Task: estimate the r²SCAN+rVV10 result for Hf₂In₃CCl₂ [#164].
Answer: transport spin polarization (negative if minority spins dominate) 0.0 %, root mean square Fermi velocity 8.13 10⁵ m/s, smallest principal value of the plasma frequency tensor 0.30 eV, product of bulk resistivity and electron mean free path 20.4 10⁻¹⁶ Ω m², ρ0λ along the optimal transport axis 13.6 10⁻¹⁶ Ω m² and maximum plasma frequency over all directions 6.02 eV

Q: What does GGA-PBEsol give for CrB-type HfAl?
A: The transport spin polarization (negative if minority spins dominate) is 0.0 % and the ħω_p,max − ħω_p,min is 2.95 eV.

Task: estimate the r²SCAN+rVV10 result for the hafnium tantalum telluride HfTa₂Te₂ [#107].
Answer: transport spin polarization (negative if minority spins dominate) 0.0 %, root mean square Fermi velocity 4.53 10⁵ m/s, smallest principal value of the plasma frequency tensor 0.92 eV, product of bulk resistivity and electron mean free path 35.3 10⁻¹⁶ Ω m², ρ0λ along the optimal transport axis 24.8 10⁻¹⁶ Ω m² and worst-axis ρλ product 222.6 10⁻¹⁶ Ω m²

Q: What does r2SCAN meta-GGA give for InTi4N3 [R-3m]?
A: The transport spin polarization (negative if minority spins dominate) is 0.0 %, the smallest principal value of the plasma frequency tensor is 2.09 eV, the maximum plasma frequency over all directions is 2.82 eV, the product of bulk resistivity and electron mean free path is 23.8 10⁻¹⁶ Ω m², the ρ0λ along the optimal transport axis is 21.0 10⁻¹⁶ Ω m² and the worst-axis ρλ product is 32.1 10⁻¹⁶ Ω m².